Calculated properties

When triclinic Al4Cu4TeSe3S4 (space group No. 1) is calculated with DFT (PBEsol), the conduction-band effective mass is 0.17 m_e.
We ran DFT (PBEsol) on tetragonal Sr2RbCsSb2 (space group No. 99) and found that its conduction-band effective mass is 0.22 m_e.
When monoclinic Zn3MgSrO5 (space group No. 8) is calculated with DFT (PBEsol), the conduction-band effective mass is 0.25 m_e.
We ran GLLB-SC on monoclinic Cd2Si2P3As (space group No. 5) and found that its conduction-band effective mass is 0.36 m_e.
When tetragonal ZnAgPO4 (space group No. 82) is calculated with SCAN+rVV10, the conduction-band effective mass is 0.43 m_e.
When orthorhombic Pb4Ca2Te2Se3S (space group No. 47) is calculated with r2SCAN meta-GGA, the conduction-band effective mass is 0.22 m_e.
When Ag2GeSTe2 (space group Cmc21) is calculated with r²SCAN+SOC (remark: doubtful: the gap is so narrow that the bands may be inverted), the conduction-band effective mass is 0.10 m_e.
When GaNbO4 (space group C2/m) is calculated with DFT (PBEsol), the conduction-band effective mass is 1.73 m_e.
We ran SOGGA on tetragonal Hf2SiGeO8 (space group No. 119) and found that its conduction-band effective mass is 0.54 m_e.
When tetragonal VAg2KO4 (space group No. 121) is calculated with DFT-LDA, the conduction-band effective mass is 1.00 m_e.
We ran HSE06 hybrid DFT on rhombohedral GaCs3F6 (space group No. 148) and found that its conduction-band effective mass is 0.44 m_e.
We ran WC on Cd4AtCl7 (space group P1) and found that its conduction-band effective mass is 0.42 m_e.